First-principles data

Compound; Symmetry; System; Method; net Bader charge of the Co atom in the transition state [e]; Co magnetic moment at the saddle point [μB]; Defect relaxation volume in the saddle-point configuration [Å³]; Closest Co-C contact in the saddle-point configuration [angstrom]
TaC; Fm-3m; Co migration by the vacancy mechanism, on Ta's site, paired with a vacancy of Ta; r2SCAN; 0.61; 1.56; 3.4; 1.97